Computed values

crystal  case  theory  remark  differential reaction energy per molecule between coverages of 0 and 0.7 nm⁻² [eV]
non-crystalline SiO2 with 4.1 surface OH groups per square nanometer  inhibitor layer of 2,2,6,6-tetramethyl-3,5-heptanedione (enol) (bound by Hthd + OH* → C11H19O2* + H2O), 1.45 nm² cell  ωB97M-V//r²SCAN+rVV10  r2SCAN+rVV10 missed its lab check on layers' densities and losses; one patch of a glass that a learned potential made; the slab has a lower form  -0.40